Calculated properties

| Formula | Space group | System | Functional | Surface energy of the lowest termination of the easiest face where Ba is richest [J/m²] |
|---|---|---|---|---|
| Ba2RuH6 | Fm-3m | rich: Ba | r2SCAN+rVV10 | 0.51 |